When the gas-phase dissociative ionization e⁻ + InMe(OMe)2 → InMe(OMe) + OCH3⁺ (rearranged) + 2 e⁻ is calculated with CCSD(T)//ωB97X-D3(BJ) (remark: not checked against measurements), the thermochemical reaction threshold ΔE(0 K) is 10.34 eV. We ran r²SCAN-D4//ωB97X-D3(BJ) on the gas-phase dissociative ionization e⁻ + SnH3(tBu) → SnH2(tBu) + H⁺ + 2 e⁻ (remark: not checked against measurements) and found that its thermochemical reaction threshold ΔE(0 K) is 16.68 eV. When a surface Hf atom (bonded to 6 O, and to O of the adsorbate; 1.3 Å below the adsorbate-free surface's top heavy atom; one of 2 alike) beside reacted acetylacetone (enol) (split into C5H7O2 (on Hf) and H (on O)) on pristine monoclinic HfO2(-111) (0.76 nm⁻² coverage) is calculated with PBEsol ΔSCF on r²SCAN+rVV10 geometries (remark: its lab check passed, but had no case like this; its calibration, in a metal, may not carry over; other products may be lower; less sure for a transition metal in a compound), the Hf 4f7/2 core-electron binding energy (CEBE) from the adsorbate-free substrate's vacuum level on a scale anchored to one measured line is 21.32 eV. We ran PW6B95-D3(BJ)//ωB97X-D3(BJ) on the homogeneous gas reaction RuO4 + NH3 → RuO2(NH2O)(OH) (addition route) (remark: not checked against measurements; part of the path wasn't followed, so the barrier may be higher) and found that its Δ‡H at 298 K (singlet PES, referenced to separated reactants) is 77.5 kJ mol⁻¹. We ran hybrid DFT (HSE06) on N incorporated on the O sublattice neighboring Mg incorporated on the Ti sublattice in anatase TiO2 (space group I41/amd) (most favourable atomic arrangement for each defect charge) (remark: the pair may not be bound; not checked against measurements) and found that its lowest of the three principal elastic dipole components, charge -3, Fermi level pinned to the VBM (positive = lattice dilation) is 4.0 eV, its intermediate principal double-force moment of the defect (elastic dipole, positive = expansive), charge -3, Fermi level at the top of the valence band is 15.4 eV and its largest principal value of the elastic dipole tensor in charge state -3 with the Fermi level at the VBM (positive for lattice expansion) is 18.5 eV. When the gas-phase reaction Rh(Me-amd)(cod) + H2 → RhH(cod) + HMe-amd (Me-amd: N,N'-dimethylacetamidinato, cod: 1,5-cyclooctadiene) is calculated with transition-state theory on r²SCAN-D4//PBE0-D3(BJ) (remark: not checked against measurements; the saddle lies below the separated products; oxidative addition wasn't searched), the log10(k_obs/s⁻¹) under pseudo-first-order conditions, 100 Pa co-reactant, 200 °C is -5.1, the log10(k_obs/s⁻¹) under pseudo-first-order conditions, 100 Pa co-reactant, 300 °C is -2.3 and the log10(k_obs/s⁻¹) under pseudo-first-order conditions, 100 Pa co-reactant, 400 °C is -1.4. We ran r²SCAN+rVV10 on the reaction MoO2Cl2 → MoO2Cl* + Cl* at a full inhibitor layer of butanethiol (bound by BuSH + OH* → C4H9S* + H2O; 5.2 per nm²), less one molecule per cell, on OH-terminated amorphous InGaZnO4 (6.9 OH nm⁻²) (1.16 nm² supercell) (remark: not checked against measurements; one patch of a glass that a learned potential made; the slab has a lower form; the top may be a constrained point on the way into the layer) and found that its ΔETS (vs. separated reactants) is -0.60 eV. When Ag diffusing by the vacancy mechanism in NiSi (space group Pnma) (replacing nickel, paired with a nickel vacancy, b the shortest and c the longest axis) is calculated with PBEsol on r²SCAN geometries (remark: not checked against measurements; an upper bound; activation energies built on it missed their lab check), the activation energy for migration in the [010] direction is 2.63 eV, the upper limit on the migration energy for diffusion in all three dimensions is 2.67 eV and the peak energy of the highest impurity–vacancy exchange step, measured from the most strongly bound impurity–vacancy pair is 1.22 eV. We ran r²SCAN+rVV10 on the reaction Si-H* + PH3 → Si-PH2* + H2 on Si(100)-(2×1), with one H on each dimer atom (1.18 nm² cell) (remark: not checked against measurements) and found that its ΔE, separated reactants → adsorbed products is -0.30 eV, its reaction energy from the separated reactants to the separated products is -0.27 eV and its energy cost of desorbing the volatile by-product is 0.03 eV. When the gas-phase dissociative electron attachment e⁻ + CH2NHMe → MeN=CH2 + H⁻ (parent molecule: methylaminomethyl radical) is calculated with CCSD(T)//ωB97X-D3(BJ) (remark: not checked against measurements), the thermochemical reaction threshold ΔE(0 K) is 0.71 eV. We ran r²SCAN+rVV10 on one Cs atom on a free-standing graphene membrane with a H-terminated nanopore made by removing one six-membered ring, with 6 rim atoms bearing one H each (at its final position after adsorption) (remark: this method missed its lab check) and found that its d⊥ from the sheet mid-plane is 2.87 Å. When an interstitial H atom neighboring S at a substitutional site in cubic diamond (C) (charge +1, atom: C with 3 C at 1.51 to 1.56 Å and 1 S at 1.71 Å, 1.7 Å from the defect) is calculated with r²SCAN ΔSCF (remark: such values missed their lab check), the C 1s core-level shift (CLS) referenced to the ideal bulk crystal is 0.97 eV, the initial-state term of ΔEB(C 1s) (defective minus perfect crystal) is 1.22 eV and the final-state contribution to the C 1s core-level shift relative to the perfect crystal is -0.25 eV.